Calculated properties

* Fr2BiF6 in P-3m1, (10-11) surface, 7.6 Å film: DFT-r2SCAN (remark: doubtful: the average over energy may be far from the value at the Fermi level itself, and can even change the other way) electronic density of states near the Fermi level (within about 0.2 eV) 0.575 states/eV per atom
* Nb2Cu in I4/mcm, (101) face, 7.6 Å slab: DFT-PBEsol electronic density of states near the Fermi level (within about 0.2 eV) 1.264 states/eV per atom
* Y5ZrSb6 in C2/m, (010) face, 6.4 Å slab: DFT-HSE06 electronic density of states near the Fermi level (within about 0.2 eV) 0.478 states/eV per atom
* Ba3As in R-3m, (11-20) face, 9.2 Å slab: MS-PBEl electronic density of states near the Fermi level (within about 0.2 eV) 1.106 states/eV per atom